DFT results

CH₃NC(CH₃)O adsorbed on the Ru (101̄5) facet by RPBE//rev-vdW-DF2 (remark: the same calculation in rev-vdW-DF2 missed its lab check) -> formation energy with CH₄(g), NH₃(g), H₂O(g) and H₂(g) as reference species 2.62 eV